Computed values

Formula  Space group  System  Theory  Remark  Result
InP  P6_3mc  wurtzite structure, in tension along [10-10], other stresses relaxed  r2SCAN  -  volumetric strain at a tensile strain of 1% 0.5 %; volumetric strain at a tensile strain of 2.5% 1.2 %; volumetric strain at a tensile strain of 5% 2.4 %; volumetric strain at a tensile strain of 7.5% 3.6 %; volumetric strain at a tensile strain of 10% 4.9 %; volumetric strain at a tensile strain of 12.5% 6.2 %
Co  P6_3/mmc  in shear on (11-22) along [-1-123], other stresses relaxed  PBEsol  -  ΔV/V0 at shear strain γ = 1.4% 0.0 %; ΔV/V0 at shear strain γ = 3.5% 0.1 %; ΔV/V0 at shear strain γ = 7% 0.3 %; ΔV/V0 at shear strain γ = 10.5% 0.7 %; ΔV/V0 at shear strain γ = 12.2% 0.9 %; ΔV/V0 at shear strain γ = 14% 1.2 %
W  Im-3m  periodically ordered alloy containing 1 Bi_W per 16 W lattice sites, neutral W15Bi cell of symmetry Pm-3m, in tension along [100], other stresses relaxed  r2SCAN  -  volumetric strain at a tensile strain of 1% 0.4 %; volumetric strain at a tensile strain of 2.5% 0.9 %; volumetric strain at a tensile strain of 5% 1.8 %; volumetric strain at a tensile strain of 7.5% 2.6 %; volumetric strain at a tensile strain of 10% 3.2 %; volumetric strain at a tensile strain of 12.5% 3.7 %
CSi  F-43m  in biaxial tension in (111), equal strains in the plane, free along its normal  r2SCAN  -  volume strain εV at 12% in-plane biaxial strain 23.3 %; volume strain εV at 14% in-plane biaxial strain 27.5 %; volume strain εV at 16% in-plane biaxial strain 31.8 %; volume strain εV at 18% in-plane biaxial strain 36.1 %; volume strain εV at 20% in-plane biaxial strain 40.5 %; volume strain εV at 22% in-plane biaxial strain 45.0 %
AsGa  F-43m  periodically ordered alloy containing 1 Cd_Ga per 8 Ga lattice sites, neutral Ga7CdAs8 cell of symmetry F-43m, in shear on (111) along [11-2], other stresses relaxed  r2SCAN  -  ΔV/V0 at shear strain γ = 1.4% 0.0 %; ΔV/V0 at shear strain γ = 3.5% 0.0 %; ΔV/V0 at shear strain γ = 7% -0.1 %; ΔV/V0 at shear strain γ = 10.5% -0.2 %; ΔV/V0 at shear strain γ = 14% -0.4 %; ΔV/V0 at shear strain γ = 17.5% -0.7 %
Cu  Fm-3m  periodically ordered alloy containing 1 Zn_Cu per 16 Cu lattice sites, neutral Cu15Zn cell of symmetry Im-3m, in tension along [110], other stresses relaxed  r2SCAN  -  volumetric strain at a tensile strain of 1% 0.3 %; volumetric strain at a tensile strain of 2.5% 0.7 %; volumetric strain at a tensile strain of 5% 1.2 %; volumetric strain at a tensile strain of 6.2% 1.4 %; volumetric strain at a tensile strain of 7.5% 1.5 %; volumetric strain at a tensile strain of 8.1% 1.5 %
BP  F-43m  in tension along [100], other stresses relaxed  r2SCAN  -  volumetric strain at a tensile strain of 15% 12.1 %; volumetric strain at a tensile strain of 17.5% 14.6 %; volumetric strain at a tensile strain of 20% 17.3 %; volumetric strain at a tensile strain of 22.5% 20.0 %; volumetric strain at a tensile strain of 25% 23.0 %; volumetric strain at a tensile strain of 27.5% 26.1 %
NiSi2  Fm-3m  fluorite-type structure, in tension along [100], other stresses relaxed  r2SCAN  past the first instability in r2SCAN  volumetric strain at a tensile strain of 70% 33.8 %
NNb  Fm-3m  under a constant hydrostatic tension of 2 GPa, in tension along [111], other stresses relaxed, stress and strain counted from the hydrostatic state  r2SCAN  in r2SCAN the structure is unstable, or nearly so, even before it's strained  volumetric strain at a tensile strain of 1% 0.2 %; volumetric strain at a tensile strain of 2.5% 0.5 %; volumetric strain at a tensile strain of 5% 1.1 %; volumetric strain at a tensile strain of 7.5% 1.6 %; volumetric strain at a tensile strain of 10% 2.1 %; volumetric strain at a tensile strain of 12.5% 2.4 %
ZnO  P63mc  wurtzite structure, in biaxial tension in (11-20), equal strains in the plane, free along its normal  r2SCAN  -  volume strain εV at 12% in-plane biaxial strain 15.0 %; volume strain εV at 13% in-plane biaxial strain 16.8 %; volume strain εV at 13.5% in-plane biaxial strain 17.6 %; volume strain εV at 14% in-plane biaxial strain 18.8 %; volume strain εV at 14.2% in-plane biaxial strain 19.5 %; volume strain εV at 14.5% in-plane biaxial strain 20.1 %
S2W  P6_3/mmc  2H polytype, in tension along [10-10], other stresses relaxed  r2SCAN+rVV10  -  volumetric strain at a tensile strain of 1% 0.6 %; volumetric strain at a tensile strain of 2.5% 1.6 %; volumetric strain at a tensile strain of 5% 3.1 %; volumetric strain at a tensile strain of 7.5% 4.6 %; volumetric strain at a tensile strain of 10% 6.0 %; volumetric strain at a tensile strain of 12.5% 7.5 %
GeTe  R3m  polar rhombohedral structure, in uniaxial strain normal to (11-20), lateral lattice held  r2SCAN  -  volumetric strain at a tensile strain of 1.2% 1.2 %; volumetric strain at a tensile strain of 3% 3.0 %
Ge  Fd-3m  periodically ordered alloy containing 1 Be_Ge per 16 Ge lattice sites, neutral Ge15Be cell of symmetry F-43m, in shear on (111) along [11-2], other stresses relaxed  r2SCAN  -  ΔV/V0 at shear strain γ = 1.4% 0.0 %; ΔV/V0 at shear strain γ = 3.5% -0.1 %; ΔV/V0 at shear strain γ = 7% -0.1 %; ΔV/V0 at shear strain γ = 10.5% -0.2 %; ΔV/V0 at shear strain γ = 14% -0.4 %; ΔV/V0 at shear strain γ = 17.5% -0.6 %
Ag  Fm-3m  in tension along [100], other stresses relaxed  r2SCAN  past the first instability in r2SCAN  volumetric strain at a tensile strain of 42.5% 23.4 %
AsB  F-43m  under a constant hydrostatic pressure of 4 GPa, in shear on (111) along [11-2], other stresses relaxed, stress and strain counted from the hydrostatic state  r2SCAN  -  ΔV/V0 at shear strain γ = 1.4% 0.0 %; ΔV/V0 at shear strain γ = 3.5% 0.0 %; ΔV/V0 at shear strain γ = 7% 0.0 %; ΔV/V0 at shear strain γ = 10.5% 0.0 %; ΔV/V0 at shear strain γ = 14% 0.0 %; ΔV/V0 at shear strain γ = 17.5% -0.2 %
WC  P-6m2  WC-type structure, under a constant hydrostatic tension of 2 GPa, in tension along [0001], other stresses relaxed, stress and strain counted from the hydrostatic state  r2SCAN  past the first instability in r2SCAN  volumetric strain at a tensile strain of 27.5% 18.0 %; volumetric strain at a tensile strain of 30% 19.3 %; volumetric strain at a tensile strain of 32.5% 20.7 %; volumetric strain at a tensile strain of 35% 21.8 %
Al2Pt  Fm-3m  fluorite-type structure, in shear on (111) along [-1-12], other stresses relaxed  r2SCAN  -  ΔV/V0 at shear strain γ = 1.4% 0.0 %; ΔV/V0 at shear strain γ = 3.5% 0.0 %; ΔV/V0 at shear strain γ = 7% 0.0 %; ΔV/V0 at shear strain γ = 8.8% -0.1 %
Ag3Sn  Pmmn  D0a structure, axes b < c < a, in shear on (010) along [100], other stresses relaxed  r2SCAN  -  ΔV/V0 at shear strain γ = 1.4% 0.0 %; ΔV/V0 at shear strain γ = 3.5% 0.1 %; ΔV/V0 at shear strain γ = 7% 0.2 %; ΔV/V0 at shear strain γ = 8.8% 0.4 %; ΔV/V0 at shear strain γ = 9.6% 0.4 %; ΔV/V0 at shear strain γ = 10.5% 0.5 %
Ru  P6_3/mmc  periodically ordered alloy containing 1 W_Ru per 16 Ru lattice sites, neutral Ru15W cell of symmetry P-6m2, in tension along [0001], other stresses relaxed  r2SCAN  -  volumetric strain at a tensile strain of 11.9% 7.3 %; volumetric strain at a tensile strain of 12.5% 7.6 %; volumetric strain at a tensile strain of 12.8% 7.7 %; volumetric strain at a tensile strain of 13.1% 7.8 %; volumetric strain at a tensile strain of 13.4% 8.0 %; volumetric strain at a tensile strain of 13.8% 8.1 %
Si2V  P6_222  C40 structure, in shear on (0001) along [-12-10], other stresses relaxed  r2SCAN  -  ΔV/V0 at shear strain γ = 19.2% 0.8 %; ΔV/V0 at shear strain γ = 20.1% 0.9 %; ΔV/V0 at shear strain γ = 21% 0.9 %; ΔV/V0 at shear strain γ = 24.5% 1.7 %
Mo5Si3  I4/mcm  W5Si3-type structure, in tension along [110], other stresses relaxed  r2SCAN  -  volumetric strain at a tensile strain of 1% 0.5 %; volumetric strain at a tensile strain of 2.5% 1.1 %; volumetric strain at a tensile strain of 5% 2.3 %; volumetric strain at a tensile strain of 7.5% 3.5 %; volumetric strain at a tensile strain of 10% 4.5 %
FLi  Fm-3m  in shear on (110) along [1-10], other stresses relaxed  r2SCAN  past the first instability in r2SCAN  ΔV/V0 at shear strain γ = 14% 2.8 %; ΔV/V0 at shear strain γ = 17.5% 4.2 %; ΔV/V0 at shear strain γ = 21% 6.0 %; ΔV/V0 at shear strain γ = 24.5% 8.0 %; ΔV/V0 at shear strain γ = 28% 10.1 %; ΔV/V0 at shear strain γ = 31.5% 12.4 %
NTi  Fm-3m  periodically ordered alloy containing 1 C_N per 8 N lattice sites, neutral Ti8N7C cell of symmetry Fm-3m, in tension along [100], other stresses relaxed  r2SCAN  -  volumetric strain at a tensile strain of 15% 10.0 %; volumetric strain at a tensile strain of 17.5% 11.6 %; volumetric strain at a tensile strain of 20% 13.3 %
BaF2  Fm-3m  fluorite-type structure, in shear on (001) along [100], other stresses relaxed  r2SCAN  past the first instability in r2SCAN  ΔV/V0 at shear strain γ = 31.5% 0.3 %; ΔV/V0 at shear strain γ = 35% 0.1 %; ΔV/V0 at shear strain γ = 38.5% -0.4 %; ΔV/V0 at shear strain γ = 42% -1.1 %; ΔV/V0 at shear strain γ = 45.5% -2.0 %
GaN  P63mc  ordered alloy with Sc on 1 of 4 Ga sites, wurtzite structure, neutral Ga3ScN4 cell of symmetry P3m1, Sc fills whole (0001) planes, in shear on (10-10) along [-12-10], other stresses relaxed  r2SCAN  a metastable form, as the cell has a lower one with no load  ΔV/V0 at shear strain γ = 1.4% 0.0 %; ΔV/V0 at shear strain γ = 3.5% 0.0 %; ΔV/V0 at shear strain γ = 7% -0.1 %; ΔV/V0 at shear strain γ = 10.5% -0.3 %; ΔV/V0 at shear strain γ = 14% -0.6 %; ΔV/V0 at shear strain γ = 17.5% -1.0 %
GaSb  F-43m  in hydrostatic tension  r2SCAN  -  relative volume change at 0.8% mean linear strain 2.4 %; relative volume change at 2% mean linear strain 6.1 %; relative volume change at 4% mean linear strain 12.5 %; relative volume change at 6% mean linear strain 19.1 %; relative volume change at 8% mean linear strain 26.0 %; relative volume change at 10% mean linear strain 33.1 %
ZnS  P63mc  wurtzite structure, in tension along [10-10], other stresses relaxed  r2SCAN  -  volumetric strain at a tensile strain of 1% 0.4 %; volumetric strain at a tensile strain of 2.5% 1.0 %; volumetric strain at a tensile strain of 5% 2.1 %; volumetric strain at a tensile strain of 7.5% 3.2 %; volumetric strain at a tensile strain of 10% 4.4 %; volumetric strain at a tensile strain of 12.5% 5.7 %
TaAl3  I4/mmm  D022 structure, under a constant hydrostatic tension of 2 GPa, in shear on (001) along [010], other stresses relaxed, stress and strain counted from the hydrostatic state  r2SCAN  past the first instability in r2SCAN  ΔV/V0 at shear strain γ = 21% 3.9 %; ΔV/V0 at shear strain γ = 24.5% 5.1 %; ΔV/V0 at shear strain γ = 28% 6.4 %; ΔV/V0 at shear strain γ = 29.7% 7.0 %; ΔV/V0 at shear strain γ = 31.5% 7.6 %; ΔV/V0 at shear strain γ = 33.2% 8.2 %
Ga2O3  C2/m  β-gallia-type structure, axes b < c < a, β = 104°, in uniaxial strain normal to (010), lateral lattice held  r2SCAN  past the first instability in r2SCAN  volumetric strain at a tensile strain of 27% 27.0 %
Mo2C  Pbcn  ζ-Fe2N-type structure, axes a < c < b, in shear on (100) along [001], other stresses relaxed  r2SCAN  -  ΔV/V0 at shear strain γ = 1.4% 0.0 %; ΔV/V0 at shear strain γ = 3.5% 0.1 %; ΔV/V0 at shear strain γ = 7% 0.2 %; ΔV/V0 at shear strain γ = 10.5% 0.5 %; ΔV/V0 at shear strain γ = 14% 0.8 %; ΔV/V0 at shear strain γ = 15.8% 1.0 %
Al3Ni2  P-3m1  D513 structure, in shear on (0001) along [-12-10], other stresses relaxed  r2SCAN  the indices depend on the axes' setting, which may be turned 180° about c from the usual one  ΔV/V0 at shear strain γ = 1.4% 0.0 %; ΔV/V0 at shear strain γ = 3.5% 0.1 %; ΔV/V0 at shear strain γ = 7% 0.2 %; ΔV/V0 at shear strain γ = 10.5% 0.5 %; ΔV/V0 at shear strain γ = 14% 0.9 %; ΔV/V0 at shear strain γ = 17.5% 1.3 %
Ni3Al  Pm-3m  L12 structure, in shear on (111) along [-1-12], other stresses relaxed  PBEsol  -  ΔV/V0 at shear strain γ = 1.4% 0.0 %; ΔV/V0 at shear strain γ = 3.5% 0.0 %; ΔV/V0 at shear strain γ = 7% 0.2 %; ΔV/V0 at shear strain γ = 10.5% 0.3 %; ΔV/V0 at shear strain γ = 14% 0.6 %